Simulation summary

When Bi<sub>2</sub>Sc<sub>2</sub>Sr<sub>2</sub>P [I4/mmm, no. 139] is calculated with r²SCAN+rVV10, the average atomic basin volume of strontium from Bader analysis is 22.4 Å3, the average atomic basin volume of scandium from Bader analysis is 12.7 Å3, the average atomic basin volume of bismuth from Bader analysis is 55.1 Å3 and the average atomic basin volume of phosphorus from Bader analysis is 28.6 Å3.

When RhCoLaAs<sub>2</sub> [P4/nmm, no. 129] is calculated with r2SCAN, the average atomic basin volume of lanthanum from Bader analysis is 20.7 Å3, the average atomic basin volume of cobalt from Bader analysis is 13.7 Å3, the average atomic basin volume of rhodium from Bader analysis is 18.2 Å3 and the average atomic basin volume of arsenic from Bader analysis is 18.6 Å3.

When BaNb2O6 [C2221] is calculated with r2SCAN, the average atomic basin volume of barium from Bader analysis is 23.6 Å3, the average atomic basin volume of niobium from Bader analysis is 9.1 Å3 and the average atomic basin volume of oxygen from Bader analysis is 13.7 Å3.

We ran r2SCAN on Al<sub>2</sub>MgLa<sub>2</sub> [P4/mbm, no. 127] and found that its average atomic basin volume of lanthanum from Bader analysis is 27.5 Å3, its average atomic basin volume of magnesium from Bader analysis is 15.4 Å3 and its average atomic basin volume of aluminum from Bader analysis is 35.7 Å3.

When PdCr<sub>3</sub>N [P-4m2, no. 115] is calculated with r2SCAN, the average atomic basin volume of chromium from Bader analysis is 10.7 Å3, the average atomic basin volume of palladium from Bader analysis is 20.8 Å3 and the average atomic basin volume of nitrogen from Bader analysis is 9.7 Å3.

When Ir<sub>4</sub>RhW [Cmmm, no. 65] is calculated with r2SCAN, the average atomic basin volume of tungsten from Bader analysis is 11.9 Å3, the average atomic basin volume of rhodium from Bader analysis is 13.2 Å3 and the average atomic basin volume of iridium from Bader analysis is 15.2 Å3.

When Re<sub>2</sub>PuSr<sub>3</sub>N<sub>8</sub> [P-3m1, no. 164] is calculated with r2SCAN, the average atomic basin volume of strontium from Bader analysis is 18.3 Å3, the average atomic basin volume of plutonium from Bader analysis is 16.0 Å3, the average atomic basin volume of rhenium from Bader analysis is 12.6 Å3 and the average atomic basin volume of nitrogen from Bader analysis is 16.9 Å3.

We ran r2SCAN on L21 SnTiFe<sub>2</sub> and found that its average atomic basin volume of iron from Bader analysis is 14.3 Å3, its average atomic basin volume of titanium from Bader analysis is 10.4 Å3 and its average atomic basin volume of tin from Bader analysis is 18.7 Å3.

When Al<sub>2</sub>GaMgBa [Imm2, no. 44] is calculated with r2SCAN, the average atomic basin volume of barium from Bader analysis is 27.5 Å3, the average atomic basin volume of magnesium from Bader analysis is 8.2 Å3, the average atomic basin volume of gallium from Bader analysis is 34.0 Å3 and the average atomic basin volume of aluminum from Bader analysis is 26.3 Å3.

When Ti<sub>3</sub>La<sub>2</sub>O<sub>9</sub> [P2<sub>1</sub>, no. 4] is calculated with r2SCAN, the average atomic basin volume of lanthanum from Bader analysis is 19.0 Å3, the average atomic basin volume of titanium from Bader analysis is 7.8 Å3 and the average atomic basin volume of oxygen from Bader analysis is 15.1 Å3.

We ran r2SCAN on Sn<sub>2</sub>AuAg<sub>5</sub> [Pbam, no. 55] and found that its average atomic basin volume of silver from Bader analysis is 17.9 Å3, its average atomic basin volume of gold from Bader analysis is 21.4 Å3 and its average atomic basin volume of tin from Bader analysis is 20.0 Å3.

When ZnPdRhY [F-43m, no. 216] is calculated with r2SCAN, the average atomic basin volume of yttrium from Bader analysis is 13.2 Å3, the average atomic basin volume of rhodium from Bader analysis is 20.8 Å3, the average atomic basin volume of palladium from Bader analysis is 19.9 Å3 and the average atomic basin volume of zinc from Bader analysis is 14.0 Å3.

We ran r²SCAN+rVV10 on ScCuFr<sub>2</sub>Cl<sub>6</sub> [Fm-3m, no. 225] and found that its average atomic basin volume of francium from Bader analysis is 36.7 Å3, its average atomic basin volume of copper from Bader analysis is 12.8 Å3, its average atomic basin volume of scandium from Bader analysis is 9.8 Å3 and its average atomic basin volume of chlorine from Bader analysis is 27.8 Å3.

We ran r2SCAN on PdTi<sub>2</sub>Si<sub>2</sub> [P4/mbm, no. 127] and found that its average atomic basin volume of titanium from Bader analysis is 10.4 Å3, its average atomic basin volume of palladium from Bader analysis is 20.0 Å3 and its average atomic basin volume of silicon from Bader analysis is 16.4 Å3.

We ran r²SCAN+rVV10 on Sc<sub>2</sub>ErRb<sub>3</sub>S<sub>6</sub> [C2/m, no. 12] and found that its average atomic basin volume of rubidium from Bader analysis is 26.1 Å3, its average atomic basin volume of erbium from Bader analysis is 14.8 Å3, its average atomic basin volume of scandium from Bader analysis is 10.4 Å3 and its average atomic basin volume of sulfur from Bader analysis is 30.6 Å3.

We ran r2SCAN on CrNb<sub>2</sub>Ti<sub>8</sub>Sb<sub>5</sub> [I422, no. 97] and found that its average atomic basin volume of titanium from Bader analysis is 12.6 Å3, its average atomic basin volume of niobium from Bader analysis is 17.8 Å3, its average atomic basin volume of chromium from Bader analysis is 18.7 Å3 and its average atomic basin volume of antimony from Bader analysis is 27.6 Å3.